First-principles data

compound, system, functional, remark, "ionisation energy minus that of the adsorbate-free film (taken from the bulk valence band edge, mean of both sides) [eV]"
free-standing (100) slab of polar orthorhombic (Pca21) Hf₀.₅Zr₀.₅O₂ with 6 cation layers, "[001] polar axis, Hf and Zr on alternating atomic planes, NH₃ adsorbed on both surfaces at 2 per 26 Å² each", one-shot HSE06 on r2SCAN+rVV10 orbitals and geometries, not checked against measurements; sensitive to the arrangement of H, -3.39
unsupported 6-cation-layer ZrO₂ (110) slab cleaved from the tetragonal P42/nmc phase, "indexing cell 3.6 Å × 3.6 Å × 5.2 Å, H₂O uptake of 3 per 26 Å² per side", one-shot HSE06 on r2SCAN+rVV10 orbitals and geometries, not checked against measurements; some molecules are loosely bound and turn easily; sensitive to the arrangement of H, -1.92
"free-standing α-Al₂O₃ in the corundum structure (R3̄c, (011̄2) slab, thickness = 8 cation layers)", "indexing cell 4.8 Å × 4.8 Å × 13.0 Å, HCl uptake of 1 per 24 Å² per side", one-shot HSE06 on r2SCAN+rVV10 orbitals and geometries, not checked against measurements; sensitive to the arrangement of H, 1.82
unsupported (100) nanosheet of 8 cation layers taken from cubic rock-salt MgO (Fm-3m), "2 by 2 cell, top and bottom faces each with 2 × (O removed, NH put in its place) per 35 Å² cell", one-shot HSE06 on r2SCAN+rVV10 orbitals and geometries, not checked against measurements; sensitive to the arrangement of H, -0.26